Simulation summary

Within r2SCAN, CsRbAlF6 [#156] is found to have a magnetisation μ0M of 0.077 T and a spin polarization at EF of -100 %.

Within r2SCAN+rVV10, KAgPuSeS2 [#11] is found to have a magnetisation μ0M of 0.30 T and a spin polarization at EF of 64 %.

Na3Ag3NiF8 [#166] was studied in r2SCAN+U, where its magnetisation μ0M equals 0.11 T.

Ni5Pt7 [#25] was studied in r2SCAN, where its magnetisation μ0M equals 0.48 T and its spin polarization at EF equals -36 %.

Within r2SCAN, Ti5Zn2Ga [#139] is found to have a magnetisation μ0M of 0.21 T and a spin polarization at EF of -5 %.

Within r2SCAN, La2ScPt2 [#127] is found to have a magnetisation μ0M of 0.025 T and a spin polarization at EF of 2 %.

La3Rh [#63] was studied in r2SCAN, where its magnetisation μ0M equals 0.021 T and its spin polarization at EF equals 2 %.

Nb4FeC2 [#63] was studied in r2SCAN, where its magnetisation μ0M equals 0.21 T and its spin polarization at EF equals 21 %.

C20H20Cu5N6O14 [#2] was studied in r2SCAN+rVV10, where its magnetisation μ0M equals 0.019 T.

Mg2CrV3O8 [#148] was studied in r2SCAN+U, where its magnetisation μ0M equals 0.24 T.

Within r2SCAN, zeta-FeZn13 is found to have a magnetisation μ0M of 0.087 T and a spin polarization at EF of -6 %.

Cs2InF6 [#186] was studied in r2SCAN, where its magnetisation μ0M equals 0.064 T and its spin polarization at EF equals -100 %.

CeTaV2O6 [#146] was studied in r2SCAN+U, where its magnetisation μ0M equals 0.094 T.

C16H20Cl2CuN4O10 [P-1] was studied in r2SCAN+rVV10, where its magnetisation μ0M equals 0.024 T.

Eu2NiMnO6 [P21/c] was studied in r2SCAN+U, where its magnetisation μ0M equals 1.78 T.

Within r2SCAN, Na3CrPu2Se6 [#12] is found to have a magnetisation μ0M of 0.50 T.

Within r2SCAN+U, ZnNiCoO(PO4)2 [#62] is found to have a magnetisation μ0M of 0.074 T.

MoNi14Cu [#123] was studied in r2SCAN, where its magnetisation μ0M equals 0.50 T and its spin polarization at EF equals -70 %.

Y2Co2Ru [#15] was studied in r2SCAN, where its magnetisation μ0M equals 0.35 T and its spin polarization at EF equals -26 %.

Y12Cu5Bi [#71] was studied in r2SCAN, where its magnetisation μ0M equals 0.023 T and its spin polarization at EF equals -2 %.

Within r2SCAN+U, NaV2O4 [#15] is found to have a magnetisation μ0M of 0.42 T.

PuF3 (plutonium(III) fluoride) [#194] was studied in r2SCAN, where its magnetisation μ0M equals 1.12 T.

Within r2SCAN, ScPuO3 [#62] is found to have a magnetisation μ0M of 0.90 T.

Within r2SCAN+rVV10, Ba2Eu2SbAsO [I4mm] is found to have a magnetisation μ0M of 0.78 T and a spin polarization at EF of 66 %.